1. V12La11O36 (P1, #1): r2SCAN+U crystal density 6.31 g/cm3, E_compound − E_competing phases 12 meV atom⁻¹
2. ZrNiSe5 (Pmn21, #31): r2SCAN+rVV10 ΔEf -0.82 eV atom⁻¹
3. Sc2Tc2O7 (Fd-3m): r2SCAN (remark: not an altermagnet) transport spin polarization for the optimal current direction 0.00 %, maximum altermagnetic spin splitting 0.00 eV, mean altermagnetic spin-splitting energy ⟨ΔE⟩ 0.000 eV
4. Ti3Ba2Sb4 (Ibam, #72), j: 0.0, double counting: fixed, bands: r2scan, kelvin: 600: r2SCAN+DMFT at 600 K with J = 0 eV and a fixed double counting, paramagnetic gap in the paramagnetic DMFT spectral function 0.0 eV, DMFT mass renormalization 1.27, electronic specific heat coefficient γ per formula unit from dynamical mean-field theory 26.5 mJ/(mol K²), largest long-lived local moment along one axis in paramagnetic DMFT 0.21 μ_B, largest DMFT instantaneous local moment m_inst along the spin quantisation axis 1.40 μ_B
5. ZnTc2Si3 (C2/c, #15): the RPA on the bulk modulus (on r2SCAN's orbitals) B0 (RPA) 205 GPa
6. strontiofluorite (strontium fluoride): HSE06 calculated bandgap energy 9.10 eV
7. Cr11VTa4Ti2 (P-3m1, #164): r2SCAN crystal density 9.78 g/cm3, E_compound − E_competing phases 41 meV atom⁻¹, crystal binding energy relative to isolated atoms 4.66 eV atom⁻¹, DOS at the Fermi level 0.55 per eV per atom
8. Zr5Sc2O10Se2S (R3m, #160): r2SCAN+rVV10 ΔEf -3.32 eV atom⁻¹